{"formula": "hexafluoroacetylacetone (enol) adsorbed on dried amorphous SiO2, with strained, exposed Si and 1.4 free OH per nm²", "case": "coverage 0.69 × 10¹⁴ cm⁻², molecular state", "xc": "RPBE-D3//r²SCAN+rVV10", "remark": "the same calculation in r2SCAN+rVV10 missed its lab check; one small patch, and a learned potential made the glass; the surface is metastable, as it has a lower form; at best metastable, as a reacted form is lower in r2SCAN+rVV10", "adsorption energy E_ads (negative = exothermic) [eV]": -0.64}